{"compound": "SnMn2La2O9", "space_group": "C2/m", "method": "PBE+U", "ΔHf [eV per atom]": -2.58}
{"compound": "Zr2Si4C5Ge", "space_group": "P3m1", "method": "GGA-PBEsol", "remark": "doubtful: it includes the strain energy of another functional's geometry", "ΔHf [eV per atom]": -0.05}
{"compound": "aluminum orthotantalate", "space_group": "I-4m2", "method": "GGA-PBE", "ΔHf [eV per atom]": -2.88}
{"compound": "NiRuTi2Si2", "space_group": "P2_1/m", "method": "RPBE", "remark": "doubtful: it includes the strain energy of another functional's geometry", "ΔHf [eV per atom]": -0.80}
{"compound": "InBSb2", "space_group": "R3m", "method": "LAK", "ΔHf [eV per atom]": 0.34}
{"compound": "Sr2LiCBr", "space_group": "P4/mmm", "method": "GGA-PBEsol", "remark": "doubtful: it includes the strain energy of another functional's geometry", "ΔHf [eV per atom]": -0.37}
{"compound": "K5TeCl3", "space_group": "P-62m", "method": "DFT-LDA", "ΔHf [eV per atom]": -1.51}
{"compound": "NbSi3C4", "space_group": "P-4m2", "method": "GGA-PBEsol", "ΔHf [eV per atom]": 0.01}
{"compound": "NbRuSr2O6", "space_group": "C2/m", "method": "r²SCAN", "remark": "doubtful: it includes the strain energy of another functional's geometry", "ΔHf [eV per atom]": -2.65}
{"compound": "ordered Ba0.25Sr0.75CoF4", "space_group": "Cm", "method": "PBE+U", "ΔHf [eV per atom]": -3.28}
{"compound": "YScO3", "space_group": "P3m1", "method": "GGA-PBE", "ΔHf [eV per atom]": -3.47}
{"compound": "ordered W0.25Mo0.75Te2", "space_group": "Pmm2", "method": "rSCAN", "remark": "doubtful: it includes the strain energy of another functional's geometry", "ΔHf [eV per atom]": -0.27}
{"compound": "MgCdC12", "space_group": "P6/mmm", "method": "GGA-PBEsol", "ΔHf [eV per atom]": 0.16}
{"compound": "SnTiPb2O6", "space_group": "P4/mmm", "method": "GGA-PBE", "remark": "doubtful: it includes the strain energy of another functional's geometry", "ΔHf [eV per atom]": -1.74}
{"compound": "ordered Ti0.5Zr0.5SSe", "space_group": "P-3m1", "method": "PBE+D3(BJ)", "ΔHf [eV per atom]": -1.33}
{"compound": "Rh6ScC2Se2", "space_group": "Pm", "method": "LAK", "remark": "doubtful: it includes the strain energy of another functional's geometry", "ΔHf [eV per atom]": -0.16}